Computed values

a RhCoZnSn(110) slab in No. 216 (8.6 Å thick) was studied in HSE06 hybrid DFT, where its average DOS within approximately ±0.2 eV of the Fermi level equals 0.338 states/eV per atom, its spin polarization near the Fermi level equals -10.93 % and its largest on-site spin moment equals 1.826 μ_B.
a V3W2Al(101) slab in No. 123 (11.7 Å thick) was studied in HISS, where its average DOS within approximately ±0.2 eV of the Fermi level equals 0.555 states/eV per atom.
an AgInSn3(110) slab in No. 12 (12.7 Å thick) was studied in OFR2, where its average DOS within approximately ±0.2 eV of the Fermi level equals 0.398 states/eV per atom.
an Au4Cu4Sn(001) slab in No. 87 (8.7 Å thick) was studied in r2SCAN meta-GGA (remark: doubtful), where its average DOS within approximately ±0.2 eV of the Fermi level equals 0.314 states/eV per atom.
IrPd5 in No. 187 was studied in vdW-DF3-opt2, where its average DOS within approximately ±0.2 eV of the Fermi level equals 2.039 states/eV per atom.
a SrPdRuGe2(100) slab in No. 119 (6.3 Å thick) was studied in LDA (VWN), where its average DOS within approximately ±0.2 eV of the Fermi level equals 0.589 states/eV per atom.
a ScTiSnN(11-20) slab in No. 186 (7.9 Å thick) was studied in r²SCAN+SOC, where its average DOS within approximately ±0.2 eV of the Fermi level equals 0.569 states/eV per atom.
Within HSE06 hybrid DFT, the (110) surface of Ti3AlO in Cmcm (5.8 Å film) is found to have an average DOS within approximately ±0.2 eV of the Fermi level of 0.547 states/eV per atom.
Within HSE12s, the (100) surface of Hf2Ta3VC6 in C2/m (4.7 Å film) is found to have an average DOS within approximately ±0.2 eV of the Fermi level of 0.390 states/eV per atom.
Within HSE06 hybrid DFT, a (110)-oriented slab of TiRu2Si (thickness of about 15 Å, with substitution of the outermost Si by Sn) is found to have an average DOS within approximately ±0.2 eV of the Fermi level of 0.224 states/eV per atom.
Within r2SCAN meta-GGA, Hf2FeCu in No. 123 is found to have an average DOS within approximately ±0.2 eV of the Fermi level of 0.747 states/eV per atom, a mean Fermi velocity ⟨v_F⟩ of 3.970 10⁵ m/s, a spin polarization near the Fermi level of -13.39 %, a Hill-averaged shear modulus G_H of 48.29 GPa, an E_VRH of 129.8 GPa and an elastic modulus C11 of 210.0 GPa.
Within r2SCAN meta-GGA, ZrTa2WC4 in No. 160 is found to have an average DOS within approximately ±0.2 eV of the Fermi level of 0.305 states/eV per atom.
Within r²SCAN+rVV10, the (110) surface of Sc5Pt4Zn in P4/mmm (9.4 Å film) is found to have an average DOS within approximately ±0.2 eV of the Fermi level of 0.602 states/eV per atom.
The (110) surface of MgPdAuZn in F-43m (11.1 Å film) was studied in r2SCAN meta-GGA (remark: doubtful), where its average DOS within approximately ±0.2 eV of the Fermi level equals 0.341 states/eV per atom.
an Au4Si(110) slab in No. 121 (15.9 Å thick) was studied in r²SCAN+SOC, where its average DOS within approximately ±0.2 eV of the Fermi level equals 0.143 states/eV per atom.
A (11-20) film of BaAgSi (about 11 Å thick (on the ordered crystal's own axes)) was studied in DFT (PBEsol), where its average DOS within approximately ±0.2 eV of the Fermi level equals 0.867 states/eV per atom.
Within r2SCAN meta-GGA, a Ti6CSb2(101) slab in No. 225 (9.6 Å thick) is found to have an average DOS within approximately ±0.2 eV of the Fermi level of 1.098 states/eV per atom.
The (110) surface of Rh8Sn in I4/mmm (11.5 Å film) was studied in DFT (PBEsol), where its average DOS within approximately ±0.2 eV of the Fermi level equals 1.554 states/eV per atom.
The (100) surface of W2CoPt in I4/mmm (9.4 Å film) was studied in EV93, where its average DOS within approximately ±0.2 eV of the Fermi level equals 0.925 states/eV per atom.
Within HSE06 hybrid DFT, a Ru2CoNiAl4(100) slab in No. 139 (8.3 Å thick) is found to have an average DOS within approximately ±0.2 eV of the Fermi level of 0.394 states/eV per atom.
a Sc6In2N(111) slab in No. 225 (15.4 Å thick) was studied in DFT (PBEsol), where its average DOS within approximately ±0.2 eV of the Fermi level equals 1.056 states/eV per atom.
Mo3Cr in No. 123 was studied in r2SCAN meta-GGA (remark: doubtful), where its average DOS within approximately ±0.2 eV of the Fermi level equals 0.511 states/eV per atom.
The (10-10) surface of MgY2Rh3 in P-3m1 (8.1 Å film) was studied in DFT (PBEsol), where its average DOS within approximately ±0.2 eV of the Fermi level equals 0.469 states/eV per atom.
A (001)-oriented slab of ZrAg4 (film thickness ~14 Å, {110}-oriented with respect to the parent cubic axes) was studied in MS0, where its average DOS within approximately ±0.2 eV of the Fermi level equals 0.427 states/eV per atom.
a CaYPt2(010) slab in No. 38 (9.6 Å thick) was studied in DFT (PBEsol), where its average DOS within approximately ±0.2 eV of the Fermi level equals 0.586 states/eV per atom.
Within HSE06 hybrid DFT, a (001)-oriented slab of MgTaGe (about 14 Å thick, orientation given in the ordered crystal's axes, with aluminum in place of the outermost magnesium) is found to have an average DOS within approximately ±0.2 eV of the Fermi level of 0.368 states/eV per atom.
a Nb4V2C3(10-10) slab in No. 157 (18.2 Å thick) was studied in r2SCAN meta-GGA, where its average DOS within approximately ±0.2 eV of the Fermi level equals 0.537 states/eV per atom.
Within HSE12s, NiCu5 in No. 164 is found to have an average DOS within approximately ±0.2 eV of the Fermi level of 0.215 states/eV per atom, a spin polarization near the Fermi level of -1.40 % and a largest on-site spin moment of 1.237 μ_B.
Within HSE06 hybrid DFT, an Ag8Zn2Ga(110) slab in No. 12 (7.8 Å thick) is found to have an average DOS within approximately ±0.2 eV of the Fermi level of 0.242 states/eV per atom.
a TiSiGe(010) slab in No. 43 (6.5 Å thick) was studied in DFT-LDA, where its average DOS within approximately ±0.2 eV of the Fermi level equals 1.053 states/eV per atom.
Within DFT-LDA, a NiCu4Al2(11-20) slab in No. 160 (5.3 Å thick) is found to have an average DOS within approximately ±0.2 eV of the Fermi level of 0.488 states/eV per atom.
Within DFT-LDA, MnPdTe2 in R3m is found to have an average DOS within approximately ±0.2 eV of the Fermi level of 0.463 states/eV per atom, a mean Fermi velocity ⟨v_F⟩ of 4.644 10⁵ m/s, a spin polarization near the Fermi level of 30.01 % and a largest on-site spin moment of 3.461 μ_B.